DFT results

At the PBEsol level, the (11-20) surface of Co2PtNiCu4 (space group P3m1) (3.8 Å film) shows a work function of 4.8 eV.